1. Sc3Pt2Mg (P4/mmm): DFT (PBEsol) formation energy -0.84 eV per atom
2. GeHfO7SiSn (P1, no. 1): MACE-MPA-0 (machine-learned potential) K_0 105 GPa
3. Cu5Si (P-62m): HISS electronic DOS in a window of about ±0.2 eV centered on the Fermi energy 0.238 states/eV per atom
4. BiFe2O8Sb (Immm, no. 71), under uniaxial strain of +2.4% in the [100] direction, other dimensions fixed: r2SCAN meta-GGA (remark: without LO-TO splitting) highest-frequency Γ mode without LO–TO splitting 682 cm^-1
5. IrPTe (P213): DFT (PBEsol) mean electronic dielectric constant ε_∞ 18.17, isotropically averaged refractive index n(λ → ∞) 4.263, birefringence Δn (n_e − n_o) 0.000
6. AlTaTiW (F-43m, no. 216): DFT (PBEsol) (remark: doubtful: the average over energy may be far from the value at the Fermi level itself, and can even change the other way) electronic DOS in a window of about ±0.2 eV centered on the Fermi energy 0.357 states/eV per atom
7. Pb6SSe3Te2 (C2/m, no. 12): PET-OMAD-S (machine-learned potential) Voigt–Reuss–Hill shear modulus 21.49 GPa, E_Hill 55.84 GPa, Poisson's ratio (Voigt–Reuss–Hill average) 0.299, longitudinal sound speed in the polycrystalline material 3.016 km/s, speed of sound (shear waves, polycrystal) 1.614 km/s, Debye temperature derived from elastic moduli 173.4 K
8. GeLi4N6SnSr3 (Cm, no. 8): r2SCAN meta-GGA cell parameter a 6.167 Å, b 10.40 Å, lattice constant c 6.418 Å, mass per unit volume 4.572 g/cc, average nearest-neighbor distance 2.081 Å, β (conventional cell) 92.70 deg
9. AuCu3ScSn (R3m, no. 160): GAM (remark: doubtful: it relaxed to a cell whose proportions differ from the given one's by over 8%) electronic DOS in a window of about ±0.4 eV centered on the Fermi energy 0.623 states/eV per atom, mixing energy relative to ScCu4Sn and ScAu4Sn in the F-43m structure -5.756 meV/atom
10. MoS4V (P-6m2, no. 187): r2SCAN+rVV10 electronic DOS in a window of about ±0.2 eV centered on the Fermi energy 0.155 states/eV per atom, spin polarisation of the electronic states near the Fermi level -70.09 %, maximum local spin moment 0.953 μ_B
11. Ga2InLuN4 (I-4, no. 82): DD-r2SCANH calculated band gap 2.92 eV
12. GaSb, +2% (001) biaxial strain, out-of-plane dimension fixed: optB86b-vdW frequency of the lowest Γ-point optical mode (negative values denote imaginary frequencies) 204.3 cm^-1
13. Ga5InSSe5 (Cm, no. 8): DFT-LDA (remark: doubtful: it includes the strain energy of another functional's geometry) formation energy -0.56 eV per atom
14. Au2In (Fd-3m, no. 227): HSE06 hybrid DFT volume per atom 20.3 Å³ per atom
15. ordered Rb3AuI0.5Br1.5 (C2, no. 5): HSE06 hybrid DFT (remark: doubtful: it includes the strain energy of another functional's geometry) formation energy -1.31 eV per atom
16. Mg2MoPt3 (P4/mmm, no. 123): DFT (PBEsol) (remark: without LO-TO splitting) highest-frequency Γ mode without LO–TO splitting 301 cm^-1